First-principles data

formula & space group & system & functional & lowest optical phonon frequency at Γ (imaginary shown as negative) [cm⁻¹] \\
\hline
rhombohedral In5Ga2AsSb6 & R3m & - & PBEsol & 20.80 \\
tetragonal AgAlSnS4 & I-4 & - & SevenNet-l3i5 (machine-learned potential) & 54.16 \\
tetragonal HfAu4 & I4/m & +0.5% uniaxial deformation along [001] & PET-OMat-S (machine-learned potential) & 68.55 \\
D022 TaNi3 & I4/mmm & +1.2% biaxial strain parallel to (100) & EAM (force field) & 158.8 \\
monoclinic AgCuN2 & C2/m & - & r2SCAN & 133.7 \\
orthorhombic ordered Cs2ZnSn0.5Si0.5 & Amm2 & - & PET-OMat-S (machine-learned potential) & 31.78 \\
orthorhombic Ga2AlAs3 & Cmc2_1 & - & PBEsol & 57.58 \\
tetragonal HfScIn & P4/nmm & - & HSE06 & 60.60 \\
LaNiAuGa & R3m & - & SevenNet-0 (machine-learned potential) & 80.56 \\
wurtzite BP & - & +0.75% biaxial strain parallel to (11-20) & r2SCAN & 224.9 \\
tetragonal ordered CdSn0.5Ge0.5P2 & I-4 & +3.6% biaxial strain parallel to (100) & HSE06 & 65.26 \\
cubic WRu2Cu & Fm-3m & - & HSE06 & 135.5 \\